Calculated properties

PBEsol+DMFT gives Mg2Sc2Ti [I4/mmm] a theoretical E_gap of 0.00 eV.
MACE-MPA-0 (machine-learned potential) predicts that CeInOSe2 [P4/nmm] has a mean atomic volume of 22.4 A^3/atom.
PET-OMAD-S (machine-learned potential) gives In2Te2Zn [P2_1/m] an E_f of -0.16 eV per atom.
r²SCAN gives HfNZr2 [Cmc2_1] ((010) plane strained biaxially by -3%) a mean atomic volume of 17.2 A^3/atom.
GGA-PBEsol gives CaCuOTe [P4/nmm] a theoretical E_gap of 0.00 eV.
revPBE0 gives Bi2KO6Sc [R3] a theoretical E_gap of 1.95 eV.
HSEsol gives RhTa [Pmma] a density of states within about 0.4 eV of the Fermi energy of 0.629 states/eV per atom.
HSE06+D3 predicts that C10H7Cl2NO3S [P-1] has a mean atomic volume of 12.4 A^3/atom.
LDA predicts that Ta3In2 [R-3m] (at 2 GPa) has a theoretical E_gap of 0.00 eV.
GGA-PBEsol predicts that CoFe2Pd [P-6m2] has a magnetic moment of 1.82 μ_B/atom.
r²SCAN predicts that Mn3GeN2 [P63/mmc] has a theoretical E_gap of 0.00 eV.
PET-OMAD-S (machine-learned potential) gives Cd3Zn2Te5 [Cm] a Voigt–Reuss–Hill shear modulus of 16.76 GPa, a polycrystalline Young's modulus (Hill) of 44.52 GPa, a Poisson's ratio from the Hill-averaged bulk and shear moduli of 0.328, a vL (polycrystal) of 3.359 km/s, a polycrystalline transverse sound velocity of 1.698 km/s and a Debye temperature (elastic) of 179.2 K.